Simulation summary

Q: What does r²SCAN give for Sc3In2P2N3 [C2/m, No. 12] (remark: doubtful: the cell and its end members may not have kept one structure)?
A: The energy of mixing ΔE_mix (reference states: In2Sc3N5 and In2Sc3P5, both in space group C2/m) is 224.9 meV atom⁻¹.